First-principles data

Crystal  Symmetry  System  Functional  Remark  Result  experiment
La3Ag4Sn2Ge2(110) surface  C2/m  12.9 Å thin film  PBEsol  -  near-Fermi-level density of states (DOS, window half-width ≈ 0.2 eV) 0.610 states/eV per atom  -
Zr2Pd2Au(001) surface  Cmcm  7.3 Å thin film  r2SCAN  -  WF 3.97 eV  -
Au8Zn2Sn(100) surface  C2/m  7.1 Å thin film  HSE06  -  calculated E_gap 0.00 eV  -
Hf2Nb2Zn  I4/mmm  (110) surface, 4.7 Å film  vdW-DF2  -  WF 3.95 eV  -
RbLi2F3  I4/mmm  -  WC  -  lowest Γ-point phonon frequency excluding acoustic modes (imaginary reported as negative) 67.17 cm⁻¹  -
TaNbMnRu3  I4/mmm  -  PBEsol  -  V/N 14.8 Å^3/atom  -
Co2Pt2NiRh2  Pm  -  BEEF-vdW  doubtful: it includes the strain energy of another functional's geometry  enthalpy of formation 0.08 eV/atom  -
Ti3GaO6  R3  -  optB88-vdW  doubtful: it includes the strain energy of another functional's geometry  enthalpy of formation -2.90 eV/atom  -
TaPt2Se5Te  Cm  -  rev-vdW-DF2  -  enthalpy of formation -0.42 eV/atom  -
TaMn(110) surface  Pm-3m  6.4 Å thin film  optPBE-vdW  -  near-Fermi-level density of states (DOS, window half-width ≈ 0.2 eV) 1.025 states/eV per atom; spin polarisation in the vicinity of the Fermi level -37.25 %; maximum local spin moment 1.403 μB  -
stannite copper zinc germanium sulfide  -  substitutional Ni on the Cu site, on 1 of 10 sublattice sites  vdW-DF-cx  -  calculated largest energy gap near the Fermi level 0.230 eV; calculated E_LUMO − E_HOMO 0.000 eV  undoped Cu2ZnGeS4 (stannite, I-42m): band gap = 2.25 eV (300 K, direct)
Ga8Al4AsPSb10  Cm  -  PET-OMAD-S (machine-learned potential)  -  Hill-averaged shear modulus G_H 27.98 GPa; aggregate Young's modulus Y (VRH) 71.14 GPa; highest Γ-point phonon frequency of the simulation cell 336.5 cm⁻¹; mixing energy relative to Ga4Al2AsSb5 and Ga4Al2PSb5 in the P3m1 structure -0.530 meV atom⁻¹; Poisson's ratio (Voigt–Reuss–Hill average) 0.272; Vickers hardness (empirical model) 4.224 GPa  -